Q: What does r2SCAN+D4 give for BSiPN4 (No. 146) (+4.5% (10-10) biaxial strain)?
A: The lowest zone-center optical phonon frequency (negative if imaginary) is 249.5 cm⁻¹, the one-third of the trace of the high-frequency dielectric tensor is 3.642 and the directionally averaged long-wavelength refractive index is 1.908.

Q: What does PET-MAD-S 1.6+D3(BJ) (machine-learned potential) give for CuGa2AsS2 (I-4m2) (+2% uniaxial strain along [100], other dimensions held)?
A: The lowest zone-center optical phonon frequency (negative if imaginary) is 71.81 cm⁻¹.